compound	symmetry	method	real part ε1 of the complex permittivity for 633 nm light	imaginary part of the dielectric constant at a wavelength of 633 nm
tetragonal Ti₂VNi	P4/mmm	r2SCAN	-3.7	19
tetragonal Rh₄Pd₂Sn₂B	I4/mmm	r2SCAN	-6.5	25
AuZn4	I4/m	r2SCAN	-27	20
orthorhombic Ti₃Ta₂Mn₃	Immm	r2SCAN	-0.01	20
rhombohedral La₆Ru₂RhPt	R3	r2SCAN	3.3	20
monoclinic Ba₃Sr₂Au₄	C2/m	r2SCAN	-9.1	8.1
cubic IrSnBi	F4̄3m	r2SCAN	-0.08	19
orthorhombic Ti₃AlO	Cmcm	r2SCAN	3.8	21
tetragonal Mg₂Co₅SiB₂	P4/mbm	r2SCAN	2.0	17
tetragonal Pt₃Al₂	I4/mmm	r2SCAN	-7.7	9.7
BiSn2S4	R-3m	r2SCAN+rVV10	17	11
tetragonal SrAg₄Ga₂	P4₂/mnm	r2SCAN	-11	16